First-principles data

[DFT (r2SCAN)] TiNiPt3 (space group Cm): theoretical band gap = 0.0 eV
[SCAN] InAl2As3 (space group Imm2, No. 44), at 4 GPa: theoretical band gap = 1.6 eV
[r2SCANh+SOC] Zr2CN4 (space group P-3m1, No. 164): theoretical band gap = 3.0 eV
[HISS] InAl2N3 (space group P3m1, No. 156): theoretical band gap = 2.9 eV
[HISS] V2MoSi2 (space group P4/mbm): theoretical band gap = 0.0 eV
[hybrid DFT (HSE06)] TaAlSn (space group Imma, No. 74): theoretical band gap = 0.0 eV
[rVV10] CSe (space group Pnma, No. 62), at 1.5 GPa: theoretical band gap = 1.4 eV
[hybrid DFT (HSE06)] SrAlSn (space group P-6m2): theoretical band gap = 0.0 eV
[hybrid DFT (HSE06)] InPbTe (space group C2/m): theoretical band gap = 0.0 eV
[hybrid DFT (HSE06)] BaNiIn (space group P-6m2, No. 187): theoretical band gap = 0.0 eV
[DFT-PBEsol] PdAgZn2 (space group Fm-3m, No. 225): theoretical band gap = 0.0 eV
[DFT-PBEsol] V5Mg (space group Cmmm), on the lattice of V5Al: theoretical band gap = 0.0 eV
[DFT (r2SCAN)] ZrHfTiO (space group Immm, No. 71): theoretical band gap = 0.0 eV
[GW (G0W0 from r2SCAN)] Ba2PtSe (space group R-3m): theoretical band gap = 2.4 eV
[hybrid DFT (HSE06)] HfTa2CN2 (space group I4mm): theoretical band gap = 0.0 eV
[hybrid DFT (HSE06)] SrThBr6 (space group R-3, No. 148), +2% biaxial strain in the (0001) plane, other dimensions held: theoretical band gap = 5.5 eV